According to r2SCAN, MgHfTiAg in Cmm2 has a volume of 19.3 Å³ per atom.
According to HSEsol, gallia in Pbcn has a computed lowest direct band-gap energy E$_{dir}$ of 4.416 eV. Experiment gives Ga2O3 (β, C2/m) a smallest direct gap of 4.9 eV (ARPES).
At the HSE06 level, a Se-for-S substitution (next to 5 Cd and 1 Sn) in Cd$_{3}$SnS$_{4}$ in P4/mmm (site fraction 1/16) shows a density of states within about 0.4 eV of the Fermi energy of 0.062 states/eV per atom.
According to mBEEF, RbCrSe$_{2}$ in P$\bar{3}$m1 has a hole effective mass (harmonic mean over directions) of 0.673 m_0 and a largest local spin magnetic moment μ$_{spin}$ of 3.250 μB.
At the LDA level, a neutral interstitial F atom in Bi$_{2}$Sb$_{2}$SeTe$_{5}$ in C2/m (30-atom supercell, elemental reference states) (remark: doubtful: it includes the strain energy of another functional's geometry) shows a ΔE$_{f}$ of -2.22 eV.
According to PBEsol, a slab model of the (10$\bar{1}$1) surface of Ba$_{2}$Sr$_{7}$ (~10 Å thick ({811} of the parent cubic lattice)) has a work function of 2.50 eV.
According to r²SCAN+SOC, Ba$_{2}$ZnIn(110) surface in Fm$\bar{3}$m (8.7 Å thick film) has a work function of 2.75 eV.
At the PBEsol level, neutral W on the Li site in Li$_{2}$WF$_{6}$ in P$\bar{3}$1m (simulation box of 27 atoms) shows a density of states within about 0.4 eV of the Fermi energy of 0.848 states/eV per atom.
At the HSEsol level, Sb substituting for Si in LaCu6Si2 in P4/mmm (25% Sb) shows a density of states within about 0.4 eV of the Fermi energy of 0.292 states/eV per atom.
According to PBEsol, Sn$_{4}$SiGe$_{3}$ in P3m1 has a volume of 28.1 Å³ per atom.
At the SOGGA level, Cs$_{2}$Pt$_{3}$Te$_{4}$ in Fmmm shows a conduction-band effective mass of 0.62 m_0.
According to r2SCAN, TiRuPtSn in Imm2 has a polycrystalline shear modulus in the Voigt-Reuss-Hill approximation of 80.91 GPa, a VRH-averaged elastic modulus E of 214.9 GPa, a VRH Poisson's ratio of 0.328, a longitudinal sound speed in the polycrystalline material of 5.112 km s⁻¹, a shear sound speed (polycrystalline) of 2.586 km s⁻¹ and an elastic Debye temperature θ$_{D}$ of 343.4 K.